Computed values

Task: estimate the PET-OMat-S (machine-learned potential) result for Co substituting for Ni (site 3 of 3) in Pt4PdNi3Ge8 (space group Cm) (1 in 6).
Answer: ΔE_sub 0.06 eV

Task: estimate the DFT-r2SCAN result for Se substituting for As (next to 2 Al and 2 Ga) in tetragonal ordered Ga₀.₇₅Al₀.₂₅As (space group P4̄m2) (1-in-16 replacement) (remark: doubtful).
Answer: ΔE_sub 0.60 eV